## Cl on S's site with added H near the interface of amorphous HfO2 on monolayer MoS2, interface 1, 1.3 Å deep in the monolayer MoS2
HSE06+D3(BJ) results
remark: one site in one model; not checked against measurements
binding energy (positive if bound) relative to interstitial H 0.2 Å into the amorphous HfO2 (Fermi level at the VBM of monolayer MoS2): -0.12 eV
binding energy (positive if bound) relative to interstitial H 0.2 Å into the amorphous HfO2 (Fermi level at mid-gap of monolayer MoS2): -0.12 eV